First-principles data

Calculations on Cs2OsO2F4(010) in C2/m (6.3 Å thick) with HSEsol+SOC yield a calculated direct gap Eg,dir of 3.135 eV.

Calculations on a sheet of Hf3TiS4Se4 in Cm (1 layer) with PET-OMAD-S+D3(BJ) (machine-learned potential) yield a cleavage energy Ecl of 0.7 J m-2.

With r2SCAN, we obtain for a chromium substitutional on vanadium (Cr_V) in Cs2VF6 in Fm-3m (substituted fraction x = 1/4) (remark: doubtful: the run may have ended in a false, metastable or unconverged electronic or spin state) a substitutional energy of 0.6 eV.

With LDA, we obtain for Si substituting for Sn in Be2Sn2P3As in C2 (1 in 12) a calculated widest band gap in the vicinity of the Fermi level of 0.769 eV and a calculated energy gap between occupied and unoccupied states of 0.769 eV.

With SevenNet-0 (machine-learned potential), we obtain for Nb6MoRu in I4/mmm a K0 of 214 GPa.

Calculations on RhAl8(100) in I4/mmm (8.4 Å thick) with r2SCAN yield a surface energy γ of 1.1 J m-2.

With HSE06, we obtain for a tin substitutional on germanium (SnGe) (site 1 of 2) in La8Ge5Bi in I-4 (substituted fraction x = 1/10) a density of states within about 0.4 eV of the Fermi energy of 0.516 states/eV per atom.

Calculations on a neutral Ga vacancy in URuGa in P31m (27-atom cell, from the pure elements) with MACE-MPA-0 (machine-learned potential) yield a ΔEf of 1.5 eV.

With PBEsol, we obtain for a neutral P vacancy in NaBeP in P63/mmc (54-atom cell, from the pure elements) a ΔEf of 4.5 eV.

With HSE03+SOC, we obtain for TaNbMoP3(010) in Cm (4.9 Å thick) a density of states within about 0.2 eV of the Fermi energy of 0.320 states/eV per atom.

With MACE-MPA-0 (machine-learned potential), we obtain for a thallium substitutional on rubidium (TlRb) in Rb2LiInF6 in Fm-3m (substituted fraction x = 1/8) a substitutional energy of 2.2 eV.

With HSE06, we obtain for rock-salt SrS(001) in Fm-3m (17.9 Å thick) a calculated direct gap Eg,dir of 3.495 eV. Experimentally, bulk SrS (NaCl structure, Fm-3m) has a smallest direct gap of 4.83 eV (2 K, at X).